DFT results

formula	symmetry	system	functional	remark	result
Ga2 In2 Se3 Te1	P3m1, trigonal	Cd_Ga (next to 1 In and 3 Se), 1/8 substitution	PBEsol+D3(BJ)	doubtful: the moment doesn't fit the electron count, so bands are partly filled on this k-mesh	net spin magnetic moment per cell 0.521 Bohr magnetons; largest on-site spin moment 0.017 Bohr magnetons
Ca2CuO2Br2	-	Se substituting for Br in a sheet, 1 in 8	r²SCAN+SOC	-	average DOS within approximately ±0.4 eV of the Fermi level 0.171 states/eV per atom
As2 In4 N1 P1	Cm, monoclinic	-	DFT (PBE)	-	formation energy from the elements -0.05 eV atom⁻¹
Mo1 Se2 Te2 W1	P3m1, trigonal	neutral W_Se (next to 3 W), relative to the pure elements, supercell of 24 atoms	rev-vdW-DF2	-	defect formation energy 5.14 eV